Calculated properties

| compound | symmetry | system | method | result |
|---|---|---|---|---|
| O2 Ti1 | P4₂/mnm, tetragonal | at the lattice parameters of GeO₂ | PBEsol | average nearest-neighbour interatomic distance 1.891 angstrom; Ti-site bond length averaged over the 6 nearest neighbours 1.898 angstrom |
| Pt1 Ru1 | P-6m2, hexagonal | +3% biaxial strain in (11-20), no Poisson relaxation | r²SCAN | average nearest-neighbour interatomic distance 2.754 angstrom; minimum distance from Pt to its nearest neighbors 2.754 angstrom; longest Pt–X distance (X = first-shell neighbor) 2.817 angstrom |